Compound	Theory	Shortest Ti-Zn interatomic distance [angstrom]	d_min(Zn-Zn) [angstrom]
L12 TiZn3	rev-vdW-DF2	2.757	2.757